DFT results

tetragonal Y-Sc-Pt compound YScPt6 (P4/mmm); DFT (r2SCAN); formation energy: -1.08 eV per atom